{"compound": "wurtzite Al0.67Sc0.33N(0001) film sandwiched between two Pt(111) electrodes under short-circuit boundary conditions", "system": "8 cation planes thick, ordered alloy with zigzag chains of the rarer cation, fcc Pt strained to fit the film, abrupt single-domain model, polarized from bottom to top, with one N vacancy in the outermost layer at the bottom interface, one per 55 Å², neutral cell", "method": "PBEsol with a finer k-mesh on r2SCAN+rVV10 geometries", "remark": "not checked against measurements", "VFE (uncorrected, relative to N2 at 0 K) [eV]": 1.06}